Calculated properties

* orthorhombic intermetallic Ba8RhPd2Pt (space group Cmmm, #65): r2SCAN meta-GGA N(E_F) 0.44 per eV per atom
* orthorhombic Y3CSe2 (space group Immm, #71): r2SCAN meta-GGA N(E_F) 0.28 per eV per atom
* rhombohedral intermetallic BaSrCa2Au4 (space group R-3m, #166): r2SCAN meta-GGA N(E_F) 0.56 per eV per atom
* tetragonal intermetallic MgNiRh4Ga2 (space group P4/mmm, #123): r2SCAN meta-GGA N(E_F) 0.27 per eV per atom
* monoclinic intermetallic PtCu6Ga2 (space group C2/c, #15): r2SCAN meta-GGA N(E_F) 0.30 per eV per atom
* tetragonal intermetallic Mg3ZnAl12 (space group P4/mmm, #123): r2SCAN meta-GGA N(E_F) 0.36 per eV per atom
* hexagonal intermetallic Sr3Rh4Al12 (space group P6_3/mmc, #194): r2SCAN meta-GGA N(E_F) 0.27 per eV per atom
* monoclinic intermetallic Ni3Rh4Ir (space group C2/m, #12): r2SCAN meta-GGA N(E_F) 1.11 per eV per atom